## monoclinic Pd5Pt2 (C2/m, monoclinic)
r2SCAN results
stiffness coefficient c46: -2.2 GPa

## BaMg2Ge (P4/nmm)
r2SCAN results
remark: elastically unstable
stiffness coefficient c11: 66.8 GPa
stiffness coefficient c12: 14.9 GPa
stiffness coefficient c13: 19.6 GPa
stiffness coefficient c33: 60.8 GPa
stiffness coefficient c44: -17.7 GPa
stiffness coefficient c66: 29.5 GPa